DFT results

crystal  system  theory  remark  initial-state Mg 2p binding-energy shift from the perfect crystal (mean over 3 atoms 3.9 Å from the defect's centre) [eV]  initial-state Mg 2p binding-energy shift from the perfect crystal (one atom 4.4 Å from the defect's centre) [eV]
MgO  Na–Al complex (Na_Mg–Al_Mg), charge 0  r2SCAN meta-GGA  such values missed their lab check, which had only other elements  -0.10  -0.08